Computed values

Within r²SCAN, Yb2MgRuO6 (R-3) is found to have a quadrupole coupling size (Ru) of 93.5 MHz, a highest NQR line (Ru) of 28.0 MHz, a field gradient Vzz (O) of 5.43 ×10²¹ V/m², a field gradient's asymmetry (O) of 0.35, a quadrupole coupling size (O) of 3.36 MHz and a highest NQR line (O) of 0.985 MHz.

Within r2SCAN+rVV10, ScSBr (Pmmn) is found to have an electrons per atom (filled shells, Sc 3d) of 1.6, an electrons per atom (filled shells, S 3p) of 4.8, a band centre from the valence band top (filled shells, S 3p) of -1.98 eV, an electrons per atom (filled shells, Br 4p) of 5.4 and a band centre from the valence band top (filled shells, Br 4p) of -1.98 eV.